Simulation summary

Within DD-r²SCAN, Ca on Y's site next to N on O's site in cubic Y2O3 [Ia-3] (in its lowest form at each charge) (remark: not checked against measurements) is found to have a (2+/+) defect level above the top of the valence band of 2.74 eV, a rate of change with pressure of E<sub>T</sub> − E<sub>V</sub> for the (+2/+1) level of -27 meV/GPa and a pressure coefficient of E<sub>C</sub> − ε(+2/+1) of 57 meV/GPa.
a tetragonal P4mm PbZr<sub>0.5</sub>Ti<sub>0.5</sub>O<sub>3</sub>(001) slab between two Ir-terminated IrAl(001) contacts held at the same potential (16 cation planes thick, ending in (Zr,Ti)O2 below and PbO above, ordered alloy, CsCl-type IrAl strained to fit the film, abrupt single-domain model, polarized away from the top interface, at the interface that the polarization points toward) was studied in r²SCAN+rVV10 (remark: not checked against measurements; the electrode is strained by up to 5.7%), where its area-normalised count of contacts from film oxygen to electrode iridium equals 12.6 per nm², its d<sub>min</sub>(O_film–Ir_electrode) equals 2.19 angstrom, its average contact length d<sub>avg</sub> from oxygen in the film to iridium in the electrode equals 2.19 angstrom, its area-normalised count of contacts from film titanium to electrode iridium equals 12.6 per nm², its d<sub>min</sub>(Ti_film–Ir_electrode) equals 2.71 angstrom and its average contact length d<sub>avg</sub> from titanium in the film to iridium in the electrode equals 2.72 angstrom.
Within r²SCAN, a Zn vacancy defect complexed with a substitutional Al impurity at the Zn site in zinc telluride (charge -1, Cs symmetry, local vibrational mode: the highest of 3, mainly a stretch of Te-Al) is found to have a harmonic wavenumber ν̃ of 326 1/cm and a harmonic wavenumber for a supercell of 64 lattice sites with single-k-point sampling of 327 1/cm.
Within ωB97X-D3(BJ), the reactant complex of the gas-phase ligand exchange Ni(acac)2 + SiH3N(CH3)2 → Ni(N(CH3)2)(acac) + SiH3OC(CH3)(CHC(CH3)(O)) (triplet; acac: acetylacetonate) is found to have a q<sub>Hirshfeld</sub> (first reactant fragment) of -0.14 e and a sum of atomic spin populations over the first reactant of 1.93.
S at the Σ11 (113)[1-10] symmetric tilt grain boundary of fcc Au (one solute atom per 0.71 nm²) was studied in RPBE (remark: the same calculation in r2SCAN missed its lab check), where its segregation energy at the most stable site, relative to a substitutional site in bulk Au (negative = favorable segregation) equals -0.27 eV.
An O atom (neighbours Ga at 1.95 Å (which has 4 O), Zn at 2.07 Å (3 O), Zn at 2.09 Å (5 O), In at 2.11 Å (4 O); 2.42 Å from the defect) at an O vacancy (charge 0; the missing O was bonded to 1 In, 1 Ga and 1 Zn; nearest metals Ga at 1.6 Å, Zn at 1.8 Å, In at 2.5 Å, Zn at 3.2 Å and Ga at 3.3 Å) in amorphous 1:2:1 indium-gallium-zinc oxide was studied in r²SCAN with a full core hole (remark: such values missed their lab check; a learned potential made the glass), where its O K-edge absorption onset shift relative to the same atom without the defect equals -1.20 eV and its O K-edge absorption centroid shift relative to the same atom without the defect equals -0.35 eV.
Within r²SCAN on HSE06 geometries, a substitutional Li impurity at the Zn site complexed with a substitutional Cu impurity at the Zn site in zinc oxide (charge 0, spin 1, about Cs symmetry, nucleus: O with 1 Cu at 1.90 Å and 3 Zn at 2.02 to 2.04 Å, 1.9 Å from the atom with the most spin, mean of 2 alike) is found to have an oxygen-17 quadrupole coupling constant (QCC) of -3.51 MHz and an atomic spin population (Voronoi partitioning) of 0.206 electrons.
Ru [Fm-3m] (in hydrostatic tension) was studied in r²SCAN (remark: run without spin, though a magnetic state lies lower at the highest stress), where its lowest phonon frequency on a small supercell's q-grid at mean linear strain ε = 2% (zone-centre acoustic modes omitted, negative for an unstable mode) equals 1.87 THz.